Computed values

r²SCAN run on WCuO3F2 (P2_1/m), Cu and W on each other's sites, charge: 0 finished: energy to exchange two nearby atoms = 5.93 eV
r²SCAN run on cubic Laves phase Mg2Gd, Gd and Mg on each other's sites, charge: 0 finished: energy to exchange two nearby atoms = 0.83 eV
r²SCAN run on FeHfSi (Pnma), Fe and Si on each other's sites, charge: 0 finished: energy to exchange two nearby atoms = 2.83 eV
r²SCAN run on Zr4TaN4 (I4/m), Ta and Zr on each other's sites, charge: 0 finished: energy to exchange two nearby atoms = 0.73 eV
r²SCAN run on Sn2Au2Sr (P4/nmm), Au and Sn on each other's sites, charge: 0 finished: energy to exchange two nearby atoms = 0.78 eV
r²SCAN run on Sc3GaC (Pm-3m), Ga and Sc on each other's sites, charge: 0 finished: energy to exchange two nearby atoms = 5.56 eV
r²SCAN run on Eu4LiB3N6 (Im-3m), Eu and Li on each other's sites, charge: 0 finished: energy to exchange two nearby atoms = 1.25 eV
r²SCAN+rVV10 run on Ge2SeS (Pmc21), S and Se on each other's sites, charge: 0 finished: energy to exchange two nearby atoms = -0.02 eV